- C10H2I2O2S2 (P21/c), at 3 GPa: r²SCAN+D3(BJ) (remark: doubtful: two programs disagree under rVV10) electron band mass 2.23 m_0
- Al2CuAgO4 (P-6m2, #187): PBEsol theoretical band gap 1.22 eV
- La3Y2LuO9 (P3m1, #156), -2.25% biaxial strain in the (10-10) plane: CHGNet 0.3.0 (machine-learned potential) energy relative to the unstrained structure 2.111 meV/atom, average in-plane stress (σxx + σyy)/2 (tensile > 0) -1.332 GPa
- FeCoPd4Si10 (C2/m): PET-OMat-S (machine-learned potential) bulk modulus B 142 GPa
- Cu3AgPd5 (I-4m2, #119): r²SCAN (remark: doubtful) DOS within ~0.2 eV of EF 1.199 states/eV per atom
- ordered CaSe0.25Te0.75 (Cmmm, #65): LDA V/N 28.5 Å^3/atom
- C2H6N10S2 (P-1): HSE06+D3(BJ) lowest Γ-point phonon frequency excluding acoustic modes (imaginary reported as negative) 91.50 cm⁻¹
- cyclododecasulfur (sulphur): GW (G0W0 from r²SCAN) theoretical band gap 3.65 eV [observed: S (orthorhombic, Fddd): band gap = 2.6 eV]
- cubic Laves phase YbPt2: PBEsol (remark: doubtful: two programs disagree under PBEsol) ΔHf -1.13 eV/atom
- HfMnIr (Imma, #74): PET-OMat-S (machine-learned potential) bulk modulus B 184 GPa
- Y2Nb3FeGe4 (C222), on the lattice of Y2TaNb3Ge4: r²SCAN magnetic moment per atom 0.29 μ_B/atom
- Ag2CaI4 (C2/m, #12): PET-OMAD-S (machine-learned potential) (remark: without LO-TO splitting) ω_max(Γ) 183 cm⁻¹
- In2BP2As (Cm, #8): LAK (remark: doubtful: it includes the strain energy of another functional's geometry) ΔHf -0.14 eV/atom
- Cd2Pb (Fm-3m), on the lattice of Mg2Pb: PBEsol lowest Γ-point phonon frequency excluding acoustic modes (imaginary reported as negative) 87.74 cm⁻¹
- La3Fe2Ge2 (Immm): PET-OMat-S (machine-learned potential) V/N 23.7 Å^3/atom
- ordered CdS0.25Se0.5Te0.25 (I-42m, #121): HSE06 V/N 29.5 Å^3/atom